DFT results

## amorphous form of InGaZnO4, O atom (bonded to 2 Ga and 1 Zn; 3.61 Å from the defect) at interstitial H (charge -1; as a hydroxyl; nearest metals Ga at 2.2 Å, Ga at 2.5 Å, Ga at 2.7 Å, Zn at 2.8 Å and In at 3.0 Å)
LAK on r²SCAN geometries results
remark: such values missed their lab check; a learned potential made the glass; metals trap two of the electrons, and in HSE06 such forms are almost never as stable as charge +1; includes a lasting rearrangement of the glass; the sign means little, as η is near 1
nuclear quadrupole coupling constant C_Q of ¹⁷O: 3.75 MHz